Computed values

Within PBEsol+SOC, vanadium monosulfide (VS) in P6̄m2, hexagonal is found to have an average DOS within approximately ±0.2 eV of the Fermi level of 0.719 states/eV per atom.
Within r2SCAN+SOC, Ga3 Ge2 La3 Pd1 in P6̄2m, hexagonal is found to have an average DOS within approximately ±0.2 eV of the Fermi level of 0.408 states/eV per atom.
a (100)-oriented Mo1 Sc2 Si2 surface in P4/mbm, tetragonal (d_slab = 13.3 Å) was studied in r2SCAN+SOC, where its average DOS within approximately ±0.2 eV of the Fermi level equals 0.679 states/eV per atom.
Within r2SCAN meta-GGA, a (100)-oriented La4 O1 Sn2 surface in I4/mmm, tetragonal (d_slab = 12.1 Å) is found to have an average DOS within approximately ±0.2 eV of the Fermi level of 1.078 states/eV per atom.
a (010)-oriented Ta2 Ti2 Zn1 surface in Fmmm, orthorhombic (d_slab = 8.7 Å) was studied in DFT (PBEsol), where its average DOS within approximately ±0.2 eV of the Fermi level equals 1.411 states/eV per atom.
a (100)-oriented Al1 Ca1 Ga1 Zn2 surface in Imm2, orthorhombic (d_slab = 6.1 Å) was studied in DFT (PBEsol), where its average DOS within approximately ±0.2 eV of the Fermi level equals 0.607 states/eV per atom.
Within BEEF-vdW, a (112̄0)-oriented Au1 Ni2 Sn4 surface in R3̄m, rhombohedral (d_slab = 6.3 Å) is found to have an average DOS within approximately ±0.2 eV of the Fermi level of 0.613 states/eV per atom.
A (110) slab of Au2 Nb3 (film thickness ~10 Å) was studied in DFT (PBEsol), where its average DOS within approximately ±0.2 eV of the Fermi level equals 0.763 states/eV per atom.
a (100)-oriented Cu2 Ge2 Np1 surface in I4/mmm, tetragonal (d_slab = 4.0 Å) was studied in HSE06 hybrid DFT, where its average DOS within approximately ±0.2 eV of the Fermi level equals 0.220 states/eV per atom, its near-EF spin polarization equals 12.33 % and its maximum atom-resolved spin moment equals 3.785 μB.
rhodium (Rh) in R3̄m, rhombohedral was studied in HSE06 hybrid DFT, where its average DOS within approximately ±0.2 eV of the Fermi level equals 1.062 states/eV per atom and its average electron speed at the Fermi level equals 5.259 10⁵ m/s.
a (112̄0)-oriented Sc2 Se1 Si1 surface in R3̄m, rhombohedral (d_slab = 5.7 Å) was studied in DFT (PBEsol), where its average DOS within approximately ±0.2 eV of the Fermi level equals 0.925 states/eV per atom.
a (001)-oriented Cu2 O1 Ti3 surface in P4₁32, cubic (d_slab = 6.6 Å) was studied in BEEF-vdW, where its average DOS within approximately ±0.2 eV of the Fermi level equals 1.061 states/eV per atom.
a (100)-oriented Ge1 La3 N1 surface in P4/mbm, tetragonal (d_slab = 7.0 Å) was studied in DFT (PBEsol), where its average DOS within approximately ±0.2 eV of the Fermi level equals 1.246 states/eV per atom.
Within DFT (PBEsol), the (010) surface of Ag2AsSe3 in Imm2 (12.0 Å film) is found to have an average DOS within approximately ±0.2 eV of the Fermi level of 0.430 states/eV per atom.
The (100) surface of Ti2RuB2 in P4/mbm (8.7 Å film) was studied in r2SCAN+rVV10, where its average DOS within approximately ±0.2 eV of the Fermi level equals 0.693 states/eV per atom.
Within HSE06 hybrid DFT, a (101)-oriented Ni4 Zn1 surface in I4/m, tetragonal (d_slab = 8.9 Å) is found to have an average DOS within approximately ±0.2 eV of the Fermi level of 0.245 states/eV per atom, a near-EF spin polarization of 10.37 % and a maximum atom-resolved spin moment of 0.945 μB.